{"formula": "low-cristobalite SiO₂ (101) facet terminated by single silanols at 4.9/nm²", "case": "O atom (in C9H17HfN2O3; bonded to C and O) of the adsorbed product of the step O-Hf(C5H5)(NMe2)2* + O3 → O-Hf(NMe2)2(C5H5O3)* (earlier: HfCp(NMe2)3 binds at O-H and loses NMe2 as HNMe2), adsorption density 0.61 nm⁻²", "xc": "r2SCAN ΔSCF on r2SCAN+rVV10 geometries", "remark": "not checked against measurements; the product may have lower forms", "O 1s core-level shift in the initial-state approximation (referenced to O bonded to O in gas-phase O₃) [eV]": -1.07}